| Compound | Space group | Case | Theory | Remark | Result |
|---|---|---|---|---|---|
| gas-phase dissociation Te(OH)(OiPr) → Te(OH) + OiPr | - | - | CCSD(T)//ωB97X-D3(BJ) | not checked against measurements | bond dissociation energy at 0 K 2.56 eV |
| bare Mo(110) | - | band of the scissor of CH2 bonded to C and S (one mode per cell) at the reacting site after the step EtSH → SEt* + H* (EtSH dissociates at a bond to H), 1.1 nm² cell | PBEsol | such values missed their lab check in r2SCAN+rVV10; the product may have lower forms | harmonic wavenumber 1381 cm-1 |
| Si2H6 on amorphous Al2O3 (7.2 F per nm²) | - | coverage 0.90 per nm², intact | ωB97M-V//r²SCAN+rVV10 | not checked against measurements; one small patch, and a learned potential made the glass; the surface is metastable, as it has a lower form | adsorption energy (negative if bound) -0.63 eV |
| cubic Ta | Im-3m, no. 229 | [1-10] step on the (110) surface, unreconstructed, one layer high | LDA on rescaled PBEsol geometries | the same calculation in r2SCAN+rVV10 missed its lab check | ratio of step energies (this one's per length to that of the step along [001]) 1.31; step formation energy per length (extrapolated to an isolated step from terraces 4.9 to 14.8 Å wide) 200.1 meV/Å |
| Na2Si2O5 in non-crystalline form | - | reaction Na-O + H2O → Na-OH + H-O of one molecule with one Na-O bond, at one 2.48 Å bond picked for a low transition state, with the attacked Na bonded to 4 O, and the leaving O to 1 Si and 3 Na at angles of 96°, 120° and 121° to the bond, in the product | r²SCAN+rVV10 | a learned potential made the glass; other bonds change too | distance from the attacked Na to the leaving O 3.06 Å; distance from the attacked Na to the molecule's O 2.30 Å; distance from the molecule's O to the transferred H 2.91 Å; distance from the leaving O to the transferred H 0.97 Å |
| amorphous 4:1:1 indium-gallium-zinc oxide | - | O atom (neighbours In at 2.04 Å (which has 5 O), In at 2.08 Å (5 O), In at 2.11 Å (5 O)), defect-free, quenched sample 2 | LAK ΔSCF on r²SCAN geometries | not checked against measurements; a learned potential made the glass | core-level O 1s binding-energy shift (relative to its element's mean in the defect-free film) -0.19 eV |
| [Co(NH2OH)(OH)(H2O)4]+ in aqueous media | - | octahedral, quartet, ligand bound by 1 amine N, protonated at O on N; ligand, in any protonation state: hydroxylamine | B3LYP-D4/C-PCM with no outer waters | - | bond length from Co to the ligand's amine N 2.170 Å; bond length from Co to hydroxide 1.991 Å; shortest bond length from Co to water 2.151 Å; longest bond length from Co to water 2.188 Å |
| interstitial H inside the layer in free-standing monolayer 2H-MoS2 | - | - | rev-vdW-DF2 | the same atoms are lower as another defect; such values missed their lab check | transition level above valence band (+1/0) 1.19 eV; transition level below conduction band (+1/0) 0.53 eV; transition level relative to the vacuum level (+1/0) -4.97 eV |
| isolated neutral S–Rb diatomic system | - | lowest electronic state found, head-on collision, by centre-of-mass energy | scalar-relativistic MP2 | not checked against measurements | distance of closest approach (at 1 eV) 2.000 Å; distance of closest approach (at 3 eV) 1.871 Å; distance of closest approach (at 10 eV) 1.629 Å; distance of closest approach (at 30 eV) 1.342 Å; distance of closest approach (at 100 eV) 1.052 Å; distance of closest approach (at 300 eV) 0.776 Å |
| an extra Ni atom in amorphous Al2O3 | - | charge +3, Fermi level at mid-gap, mean over cells' lowest sites | DD-PBE0 on r²SCAN geometries | not checked against measurements; a learned potential made the glass; charge or spin leaves the guest in some cells; the glass settled further in some cells; this method may prefer other sites | solution energy (against a free Ni atom) -0.61 eV |
| dissociative electron capture by gaseous IrHCl3 to give IrCl3 + H⁻ | - | - | PBE0-D3(BJ)//ωB97X-D3(BJ) | not checked against measurements | thermochemical threshold energy at 0 K 2.01 eV |
| low-density a-InGaZnO4 (ρ = 5.24 g/cm³) | - | O atom (bonded to 2 In and 1 Ga; 2.95 Å from the defect) at an O vacancy holding two H (charge +2; as one H on metal and a hydroxyl; the missing O was bonded to 2 In and 2 Zn; nearest metals In at 2.0 Å, In at 2.2 Å, Zn at 2.2 Å, Zn at 2.3 Å and Ga at 3.4 Å) | r2SCAN | not checked against measurements; a learned potential made the glass; without the cell's charged background, about 0.2 eV higher per unit of positive charge; with the core hole its sign may differ | initial-state O 1s binding-energy shift (relative to its element's mean in the defect-free film) 0.45 eV; initial-state O 1s binding-energy shift (relative to the same atom without the defect) 0.10 eV |
| gallium antimonide GaSb | - | Sn_{Ga}, charge +1, no free-carrier scattering, 1e20 defects/cm³ | HSE06 (partly with r²SCAN force constants) + T-matrix and Boltzmann transport | the same calculation in r2SCAN missed its lab check on dopants that give free carriers | lattice thermal conductivity at 300 K (with only the defect's mass change) 34.7 W/(m K) |
| Ruddlesden–Popper (RP) compound Sr4Ti3O10 | - | (001) film at 0% biaxial strain, space group Cmce | PBEsol | not checked against measurements | lowest zone-center optical phonon (34-atom cell, no LO-TO splitting) 33 cm-1; highest zone-center optical phonon (34-atom cell, no LO-TO splitting) 816 cm-1 |
| CHC adsorbed on the Cu(111) surface | - | - | r²SCAN+rVV10//rev-vdW-DF2 | the same calculation in rev-vdW-DF2 missed its lab check | formation energy (against CH4(g) and H2(g)) 3.89 eV |
| amorphous 2:1:2 indium-gallium-zinc oxide | - | In atom (with a share of the trapped electrons; neighbours O at 2.18, 2.21, 2.21, 2.34 and 2.36 Å; nearest metal In at 2.90 Å; 2.64 Å from the defect) at interstitial H (charge -1; as a hydroxyl; nearest metals In at 2.6 Å, In at 2.6 Å, Zn at 2.7 Å, Zn at 2.8 Å and Zn at 3.0 Å) | r2SCAN | such values missed their lab check, which had only other elements; a learned potential made the glass; it may ionize in a larger cell; metals trap two of the electrons, and in HSE06 such forms are almost never as stable as charge +1; includes a lasting rearrangement of the glass; the sign means little, as η is near 1 | quadrupole coupling C_Q of ¹¹⁵In 143 MHz; field-gradient asymmetry η 0.95 |
| anatase TiO2 supercell of 16 formula units with 2 Ti replaced by Lu and 1 O vacancy | - | lowest arrangement found, stress-free, space group P1, the ideal anatase cell's axes a ≤ b | PBEsol on r²SCAN+rVV10 geometries | this method missed its lab check | optical permittivity along a 6.20; optical permittivity along b 5.93; optical permittivity along c 5.63 |
| the reaction Al(C2H5)3* + Ti(CH3)Cl3* → Al(C2H5)3Cl* + Ti(CH3)Cl2* on Al-terminated γ-TiAl(110) | - | - | optB88-vdW//rev-vdW-DF2 | this method puts whole depositions too far uphill | reaction energy (each species adsorbed separately) 0.35 eV |
| wurtzite GaN | P63mc | As on N's site next to O on N's site, charge +1 | r2SCAN | such values missed their lab check, which had only other elements | initial-state Ga 2p binding-energy shift from the perfect crystal (one atom 1.4 Å from the defect's centre) 0.93 eV; initial-state Ga 2p binding-energy shift from the perfect crystal (one atom 2.4 Å from the defect's centre) 0.51 eV; initial-state Ga 2p binding-energy shift from the perfect crystal (mean over 2 atoms 2.5 Å from the defect's centre) 0.85 eV; initial-state Ga 2p binding-energy shift from the perfect crystal (mean over 2 atoms 3.4 Å from the defect's centre, the lower in value of 2 sorts there) 0.41 eV; initial-state Ga 2p binding-energy shift from the perfect crystal (one atom 3.4 Å from the defect's centre, the higher in value of 2 sorts there) 0.76 eV |
| surface reaction C2H4(ads) + O(ads) → CH2CH(ads) + OH(ads) on Ru(10-11) | - | - | optB88-vdW//rev-vdW-DF2 | the same calculation in rev-vdW-DF2 missed its lab check | activation barrier from the separately adsorbed reactants 1.18 eV |
| organosilicate glass (SiCOH) with CH2 as a quarter of its bridges (modelled as Si32C16O48H32) | - | reaction Si-C + H2O → Si-OH + H-C of one molecule with one Si-C bond, at one 1.86 Å bond picked as typical, with the attacked Si bonded to 3 O and 1 C, and the leaving C to 2 H and 2 Si at angles of 106°, 109° and 117° to the bond, in the product | r²SCAN+rVV10 | the glass is a bond-switching model | distance from the attacked Si to the leaving C 3.26 Å; distance from the attacked Si to the molecule's O 1.63 Å; distance from the molecule's O to the transferred H 2.36 Å; distance from the leaving C to the transferred H 1.09 Å |
| gaseous Sn(O)Me2⁻ | - | doublet, anion of: dimethyloxotin | ωB97X-D3(BJ) | - | zero-point energy 1.961 eV |
| wurtzite AlN co-doped with Sr (8.33% of cation sites) and Sn (8.33% of cation sites) | - | stress-free, one quasi-random Al40Sr4Sn4N48 cell, single domain | HSE06 | the same calculation in r2SCAN+rVV10 missed its lab check | piezoelectric constant d33 6.0 pm/V; piezoelectric constant d31 -2.6 pm/V; piezoelectric constant d15 -4.2 pm/V; piezoelectric constant d33,f of a clamped film (along c) 4.19 pm/V |
| substitutional Ge at the Si site 0.6 Å below the Co/Si-terminated CoSi(100) surface | - | - | rev-vdW-DF2 | - | height of Ge above the clean surface's top atoms -0.38 Å; displacement of Ge from the lattice site 0.26 Å; distance from Ge to the nearest Co 2.28 Å; distance from Ge to the nearest Si 2.67 Å; Bader charge of Ge 0.18 e; largest displacement of a host atom 0.08 Å |